* BaTi(AsO₄)₂ (space group C2/m, No. 12): r2SCAN shifted to the HSE06 gap refractive index along the b axis at 589 nm 1.85, n at 589 nm along the indicatrix axis 27° from the crystallographic c axis 1.86, refractive index for 589 nm light polarised at an angle of 32° to the a-axis 1.90
* silver bismuth selenide (AgBiSe₂) (space group Fdd2, No. 43): r2SCAN shifted to the HSE06 gap + SOC RI at 589 nm (along a) 4.33, refractive index along the b axis at 589 nm 4.57, refractive index n_c at 589 nm 4.46
* Li₂UCl₅ (lithium uranium chloride) (space group Pmmn, No. 59): r2SCAN+U shifted to the HSE06 gap RI at 589 nm (along a) 1.88, refractive index along the b axis at 589 nm 1.81, refractive index n_c at 589 nm 1.77
* SrRhAtO₆ (space group P312, No. 149): r2SCAN shifted to the HSE06 gap ordinary refractive index at 589 nm 1.79, refractive index n_c at 589 nm 2.00